DFT results

A neutral C-site vacancy (VC) in monoclinic MnCO3 (manganese carbonate) (P2/c, No. 13) (pure-element reservoirs, 40-atom supercell) was studied in r²SCAN+rVV10 (remark: not the ground state), where its ΔEf equals 5.25 eV.
Within hybrid DFT (HSE06), Ge substituting for Ag (site 2 of 2) in Ag3PSe4 (Pmn21) (1 in 12) is found to have a calculated largest Eg near the Fermi energy of 0.894 eV and a calculated HOMO-LUMO energy gap ΔEHL of 0.000 eV.
The (100) surface of orthorhombic CdZn4S2Se3 (Imm2, No. 44) (3.9 Å thick layer) was studied in DFT (r2SCAN), where its E_vac − E_CBM equals 3.27 eV.
tetragonal SmNi2Sb2 (P4/nmm, No. 129) was studied in PBEsol+DMFT (remark: not the ground state), where its largest paramagnetic-state d-shell local moment at long times equals 0.054 Bohr magnetons, its largest instantaneous d-shell moment m_inst equals 0.947 Bohr magnetons and its quasiparticle mass renormalisation equals 1.187.
Within rVV10, a two-dimensional structure of hexagonal SnZnTe2 (P63mc, No. 186) (layer count 1) (remark: doubtful) is found to have an ionization potential of 5.72 eV.
Within DFT (PBEsol), Hf3Zr2TiGe3 (Amm2) is found to have a calculated electronic band gap of 0.00 eV.
N at the C position (N_C) (next to 3 Ta and 3 V) in rhombohedral TiTa2VC3 (R3m, No. 160) (sublattice concentration 1/12) was studied in hybrid DFT (HSE06) (remark: doubtful: the average over energy may be far from the value at the Fermi level itself, and can even change the other way), where its DOS near EF (about ±0.4 eV) equals 0.391 states/eV per atom.
Within vdW-DF3-opt2, monoclinic Hf3Zr14WP18 (C2, No. 5) is found to have a DOS near EF (about ±0.4 eV) of 0.525 states/eV per atom.
Within AM05, Fe at the Ag position (FeAg) in orthorhombic AgCNS (Pnnm, No. 58) (sublattice concentration 1/8) is found to have a net μ_spin per cell of 3 Bohr magnetons and a maximum atom-resolved spin moment of 2.702 Bohr magnetons.
Within PET-MAD-S 1.6 (machine-learned potential), orthorhombic BaAg2HfSe4 (I222, No. 23) is found to have an enthalpy of formation of -1.20 eV per atom.
Ru at the Ni position (RuNi) in beta-nickel monoaluminide (sublattice concentration 1/16) was studied in LAK, where its DOS near EF (about ±0.4 eV) equals 0.467 states/eV per atom.
Within DFT-LDA, a neutral Zn-site vacancy (VZn) (site 4 of 5) in trigonal Hg3Zn5S6Se2 (P3m1, No. 156) (pure-element reservoirs, 48-atom supercell) (remark: doubtful: it includes the strain energy of another functional's geometry) is found to have a ΔEf of 3.09 eV.